{"formula": "rock-salt YTe", "case": "compare: structure", "xc": "LDA against the same structure", "E − E_ref (LDA, ref: lower-energy structure in the trial report) [meV/atom]": 38}
{"formula": "monoclinic NaLaTi₂O₆", "sg": "P2₁/m", "case": "compare: structure", "xc": "LDA against the same structure", "E − E_ref (LDA, ref: lower-energy structure in the trial report) [meV/atom]": 36}